r²SCAN predicts that Ag6Au2Sb (Immm) has an elastic constant (C11) of 128 GPa, an elastic constant (C12) of 73.3 GPa, an elastic constant (C13) of 94.6 GPa, an elastic constant (C22) of 153 GPa, an elastic constant (C23) of 91.5 GPa and an elastic constant (C33) of 117 GPa.
r²SCAN gives SrIn4Ga2 (Cmmm) (remark: elastically unstable) an elastic constant (C44) of -7.8 GPa, an elastic constant (C55) of 4.3 GPa and an elastic constant (C66) of -6.5 GPa.
r²SCAN predicts that Ta4RhIr3 (Pmmm) has an elastic constant (C44) of 136 GPa, an elastic constant (C55) of 137 GPa and an elastic constant (C66) of 135 GPa.
r²SCAN+rVV10 predicts that Ba2CaGa2P4 (C2/m) has an elastic constant (C46) of 2.8 GPa.
r²SCAN predicts that CsLiCrO4 (P21/c) has an elastic constant (C11) of 51.3 GPa, an elastic constant (C12) of 22.7 GPa, an elastic constant (C13) of 20.5 GPa, an elastic constant (C22) of 34.6 GPa, an elastic constant (C23) of 25.1 GPa and an elastic constant (C33) of 50.7 GPa.
r²SCAN predicts that SrMg3SiN4 (I41/a) has an elastic constant (C16) of -8.0 GPa.
r²SCAN predicts that Sc3Zr (P21/m) has an elastic constant (C11) of 113 GPa, an elastic constant (C12) of 40.2 GPa, an elastic constant (C13) of 36.8 GPa, an elastic constant (C22) of 120 GPa, an elastic constant (C23) of 40.3 GPa and an elastic constant (C33) of 111 GPa.
r²SCAN gives Pd8Au3 (C2/m) an elastic constant (C46) of 2.3 GPa.
r²SCAN gives Sr2Rh2Cu3 (C2/m) an elastic constant (C44) of 47.4 GPa, an elastic constant (C55) of 23.5 GPa, an elastic constant (C66) of 15.6 GPa, an elastic constant (C15) of -16.1 GPa, an elastic constant (C25) of 8.9 GPa and an elastic constant (C35) of 26.0 GPa.
r²SCAN predicts that verbeekite (PdSe2) has an elastic constant (C46) of 3.1 GPa.
r²SCAN gives ordered Zr0.25Ti0.75 (Pmmn) an elastic constant (C11) of 181 GPa, an elastic constant (C12) of 73.3 GPa, an elastic constant (C13) of 78.6 GPa, an elastic constant (C22) of 175 GPa, an elastic constant (C23) of 77.4 GPa and an elastic constant (C33) of 166 GPa.
r²SCAN gives CuZn4 (I4/m) an elastic constant (C11) of 140 GPa, an elastic constant (C12) of 90.7 GPa, an elastic constant (C13) of 93.3 GPa, an elastic constant (C33) of 137 GPa, an elastic constant (C44) of 36.3 GPa and an elastic constant (C66) of 31.9 GPa.